First-principles data

When ordered Ge<sub>0.5</sub>Sn<sub>0.5</sub>TaC [I-4m2, #119] is calculated with hybrid DFT (HSE06), the electronic DOS in a window of about ±0.2 eV centered on the Fermi energy is 0.677 states/eV per atom.